{"formula": "monoclinic Cu₂MgSnS₃Se", "sg": "Cc", "xc": "r2SCAN", "mean distance from the Mg site to its 4 nearest neighbours [Å]": 2.487}
{"formula": "monoclinic Zn₂CdMg₄STe₆", "sg": "Cm", "xc": "r2SCAN", "mean distance from the Mg site to its 4 nearest neighbours [Å]": 2.744}
{"formula": "Mg2Zn4SSe5", "sg": "Cm", "xc": "HSE06", "mean distance from the Mg site to its 4 nearest neighbours [Å]": 2.519}
{"formula": "monoclinic Mg₂Ge₂As₃P", "sg": "C2", "xc": "r2SCAN", "mean distance from the Mg site to its 4 nearest neighbours [Å]": 2.593}
{"formula": "monoclinic Mg₄ZnSeTe₄", "sg": "Cm", "xc": "PBEsol", "mean distance from the Mg site to its 4 nearest neighbours [Å]": 2.744}
{"formula": "monoclinic Hg₂Mg₄S₂Te₃Se", "sg": "Cm", "xc": "r2SCAN", "mean distance from the Mg site to its 4 nearest neighbours [Å]": 2.638}
{"formula": "monoclinic PbSnMgSe₃", "sg": "P2₁/m", "xc": "HSE06", "mean distance from the Mg site to its 4 nearest neighbours [Å]": 2.578}
{"formula": "monoclinic BeMg₂Te₂Se", "sg": "Cm", "xc": "PBEsol", "mean distance from the Mg site to its 4 nearest neighbours [Å]": 2.672}